compound	space group	theory	remark	result
ordered In₀.₆₂₅Ga₀.₁₂₅Al₀.₂₅P	Fmm2	SevenNet-l3i5 (machine-learned potential)	-	Hill shear modulus 37.87 GPa; Young's modulus (Voigt–Reuss–Hill average) 94.78 GPa; highest phonon frequency at q = 0 for the cell used in the calculation 411.2 cm^-1; E_mix (ref. In₃AlP₄ and Ga₃AlP₄, both I-42m) 6.142 meV atom⁻¹; Poisson's ratio (Voigt–Reuss–Hill average) 0.252; empirical Vickers hardness estimate 5.718 GPa
ordered Cd₀.₅Zn₀.₅O	P3m1	MACE-MPA-0 (machine-learned potential)	-	Hill shear modulus 26.45 GPa; Young's modulus (Voigt–Reuss–Hill average) 73.26 GPa; elastic stiffness constant C11 138.7 GPa; elastic stiffness constant C12 83.03 GPa; elastic stiffness constant C13 83.84 GPa; elastic stiffness constant C33 181.1 GPa
Sn₃Si₂GeO₁₂	P2	rigid-ion Morse (force field)	-	Hill shear modulus 10.60 GPa; Young's modulus (Voigt–Reuss–Hill average) 26.76 GPa; highest phonon frequency at q = 0 for the cell used in the calculation 1016 cm^-1; Poisson's ratio (Voigt–Reuss–Hill average) 0.263; polycrystalline longitudinal sound velocity 3.015 km/s; vt (polycrystal) 1.711 km/s
ordered Na₀.₅Li₀.₅Ta₀.₅Nb₀.₅O₃	R3	MACE-MPA-0 (machine-learned potential)	-	Hill shear modulus 36.11 GPa; Young's modulus (Voigt–Reuss–Hill average) 93.25 GPa; elastic stiffness constant C11 183.8 GPa; elastic stiffness constant C12 85.49 GPa; elastic stiffness constant C13 19.66 GPa; elastic stiffness constant C33 105.0 GPa
Na3In2CoO6	C2/m	PET-OMat-S (machine-learned potential)	-	Hill shear modulus 59.92 GPa; Young's modulus (Voigt–Reuss–Hill average) 147.2 GPa; highest phonon frequency at q = 0 for the cell used in the calculation 485.7 cm^-1; E_mix (ref. NaCoO₂ and NaInO₂, both R-3m) 42.71 meV atom⁻¹; Poisson's ratio (Voigt–Reuss–Hill average) 0.228; polycrystalline longitudinal sound velocity 5.676 km/s
ordered Mg₀.₂Zn₀.₈S	R3m	PET-OMat-S (machine-learned potential)	-	Hill shear modulus 29.59 GPa; Young's modulus (Voigt–Reuss–Hill average) 77.20 GPa; elastic stiffness constant C11 113.9 GPa; elastic stiffness constant C12 45.05 GPa; elastic stiffness constant C13 37.73 GPa; elastic stiffness constant C33 123.3 GPa
BaSeS	Cc	PBE	-	Hill shear modulus 12.30 GPa; Young's modulus (Voigt–Reuss–Hill average) 32.74 GPa; highest phonon frequency at q = 0 for the cell used in the calculation 331.5 cm^-1; E_mix (ref. BaS₂ and BaSe₂, both C2/c) 19.66 meV atom⁻¹; Poisson's ratio (Voigt–Reuss–Hill average) 0.332; polycrystalline longitudinal sound velocity 3.370 km/s
Sn₃PbS₄	Pm-3m	PET-OMat-S (machine-learned potential)	-	Hill shear modulus 25.61 GPa; Young's modulus (Voigt–Reuss–Hill average) 66.49 GPa; elastic stiffness constant C11 129.9 GPa; elastic stiffness constant C12 17.30 GPa; elastic stiffness constant C44 14.16 GPa; Poisson's ratio (Voigt–Reuss–Hill average) 0.298
ordered In₀.₄Al₀.₂Ga₀.₄As	P1	MACE-MPA-0 (machine-learned potential)	-	Hill shear modulus 25.83 GPa; Young's modulus (Voigt–Reuss–Hill average) 67.64 GPa; highest phonon frequency at q = 0 for the cell used in the calculation 322.6 cm^-1; E_mix (ref. In₂Ga₃As₅ and In₂Al₃As₅, both C2) -0.004 meV atom⁻¹
ordered Ga₀.₅Al₀.₅Sb	P-4m2	LDA	-	Hill shear modulus 33.34 GPa; Young's modulus (Voigt–Reuss–Hill average) 83.56 GPa; elastic stiffness constant C11 106.8 GPa; elastic stiffness constant C12 22.29 GPa; elastic stiffness constant C13 40.55 GPa; elastic stiffness constant C33 87.89 GPa
TaMo	Pm-3m	EAM (force field)	-	Hill shear modulus 86.68 GPa; Young's modulus (Voigt–Reuss–Hill average) 229.6 GPa; ΔE_mix vs. Im-3m Mo and Im-3m Ta -82.66 meV atom⁻¹; Poisson's ratio (Voigt–Reuss–Hill average) 0.324; polycrystalline longitudinal sound velocity 4.923 km/s; vt (polycrystal) 2.511 km/s
Nb₄CN	P2₁/m	PET-OMAD-S (machine-learned potential)	-	Hill shear modulus 64.53 GPa; Young's modulus (Voigt–Reuss–Hill average) 175.1 GPa; Poisson's ratio (Voigt–Reuss–Hill average) 0.357; polycrystalline longitudinal sound velocity 5.984 km/s; vt (polycrystal) 2.823 km/s; Debye characteristic temperature from elastic data 396.3 K
ordered AlAs₀.₅Sb₀.₅	Cm	MACE-MPA-0+D3(BJ) (machine-learned potential)	-	Hill shear modulus 28.32 GPa; Young's modulus (Voigt–Reuss–Hill average) 74.86 GPa; elastic stiffness constant C11 112.5 GPa; elastic stiffness constant C12 48.04 GPa; elastic stiffness constant C13 45.62 GPa; elastic stiffness constant C33 126.5 GPa
HfTiVN3	P3m1	PET-OMat-S (machine-learned potential)	-	Hill shear modulus 137.3 GPa; Young's modulus (Voigt–Reuss–Hill average) 345.4 GPa; elastic stiffness constant C11 390.5 GPa; elastic stiffness constant C12 132.9 GPa; elastic stiffness constant C13 171.2 GPa; elastic stiffness constant C33 414.7 GPa
ordered In₀.₂₅Ga₀.₇₅P₀.₂₅As₀.₅Sb₀.₂₅	Pm	MACE-MPA-0 (machine-learned potential)	-	Hill shear modulus 25.66 GPa; Young's modulus (Voigt–Reuss–Hill average) 66.20 GPa; highest phonon frequency at q = 0 for the cell used in the calculation 310.6 cm^-1; E_mix (ref. Ga₄PAs₂Sb and In₄PAs₂Sb, both Pm) 38.70 meV atom⁻¹; Poisson's ratio (Voigt–Reuss–Hill average) 0.290; empirical Vickers hardness estimate 3.875 GPa
rhombohedral gallium fluoride	-	PBE	-	Hill shear modulus 42.66 GPa; Young's modulus (Voigt–Reuss–Hill average) 91.82 GPa; elastic stiffness constant C11 80.95 GPa; elastic stiffness constant C12 -18.08 GPa; elastic stiffness constant C13 30.49 GPa; elastic stiffness constant C33 119.6 GPa
In4AlGaSe3S3	Cm	PET-OMat-S+D3(BJ) (machine-learned potential)	-	Hill shear modulus 15.50 GPa; Young's modulus (Voigt–Reuss–Hill average) 39.28 GPa; highest phonon frequency at q = 0 for the cell used in the calculation 366.9 cm^-1; E_mix (ref. In₄Ga₂Se₃S₃ and In₄Al₂Se₃S₃, both Cm) -9.452 meV atom⁻¹; Poisson's ratio (Voigt–Reuss–Hill average) 0.268
ordered Si₀.₅Ge₀.₁₂₅Sn₀.₃₇₅	P2	PET-OMAD-S (machine-learned potential)	-	Hill shear modulus 29.21 GPa; Young's modulus (Voigt–Reuss–Hill average) 75.67 GPa; Poisson's ratio (Voigt–Reuss–Hill average) 0.295; empirical Vickers hardness estimate 4.411 GPa
ordered SnPbS₀.₅SeTe₀.₅	Pmmm	LDA	doubtful	Hill shear modulus 30.93 GPa; Young's modulus (Voigt–Reuss–Hill average) 78.74 GPa; Poisson's ratio (Voigt–Reuss–Hill average) 0.273; polycrystalline longitudinal sound velocity 3.640 km/s; vt (polycrystal) 2.035 km/s; Debye characteristic temperature from elastic data 225.0 K
ordered PbTe₀.₂₅Se₀.₇₅	R3m	LDA	-	Hill shear modulus 21.52 GPa; Young's modulus (Voigt–Reuss–Hill average) 55.89 GPa; elastic stiffness constant C11 84.42 GPa; elastic stiffness constant C12 29.99 GPa; elastic stiffness constant C13 33.89 GPa; elastic stiffness constant C33 57.21 GPa
Mn₂CoAu	P4/mmm	SevenNet-0 (machine-learned potential)	not the ground state; doubtful: it relaxed to a cell whose proportions differ from the given one's by over 8%	Hill shear modulus 44.32 GPa; Young's modulus (Voigt–Reuss–Hill average) 122.5 GPa; elastic stiffness constant C11 216.1 GPa; elastic stiffness constant C12 139.3 GPa; elastic stiffness constant C13 157.3 GPa; elastic stiffness constant C33 210.9 GPa
Zr₂Ti₂VN₅	Immm	PET-OMat-S (machine-learned potential)	not the ground state	Hill shear modulus 129.6 GPa; Young's modulus (Voigt–Reuss–Hill average) 329.8 GPa; Poisson's ratio (Voigt–Reuss–Hill average) 0.273; polycrystalline longitudinal sound velocity 8.155 km/s; vt (polycrystal) 4.558 km/s; Debye characteristic temperature from elastic data 687.0 K
SnSb₂Se₂Te₂	R3m	PET-OMat-S+D3(BJ) (machine-learned potential)	-	Hill shear modulus 15.64 GPa; Young's modulus (Voigt–Reuss–Hill average) 41.11 GPa; elastic stiffness constant C11 66.76 GPa; elastic stiffness constant C12 25.35 GPa; elastic stiffness constant C13 30.24 GPa; elastic stiffness constant C33 38.26 GPa
ordered ZnS₀.₂₅Se₀.₂₅Te₀.₅	Pmm2	MACE-MPA-0 (machine-learned potential)	-	Hill shear modulus 23.05 GPa; Young's modulus (Voigt–Reuss–Hill average) 60.08 GPa; highest phonon frequency at q = 0 for the cell used in the calculation 260.3 cm^-1; Poisson's ratio (Voigt–Reuss–Hill average) 0.303; polycrystalline longitudinal sound velocity 4.021 km/s; vt (polycrystal) 2.137 km/s